Simulation summary

| Formula | Space group | Case | Method | Distance between the C-C neighbours that the load stretches most (at 22% mean linear strain) [Å] |
|---|---|---|---|---|
| C (carbon) | Fd-3m, cubic | hydrostatic tensile loading | r2SCAN | 1.880 |